Simulation summary

Within PBEsol on r2SCAN geometries, interstitial Zr in amorphous Si3N4 (charge 0, mean over cells) (remark: not checked against measurements; a learned potential made the glass; the guest binds to a flaw of the glass in some cells; a lower path may be missing) is found to have a migration barrier over 10 Å from the lowest-energy site of 4.87 eV. interstitial Sn in amorphous Ta3N5 (charge +4, mean over cells) was studied in HSE06 on r2SCAN geometries (remark: not checked against measurements; a learned potential made the glass), where its migration barrier over 10 Å from the lowest-energy site equals 5.20 eV.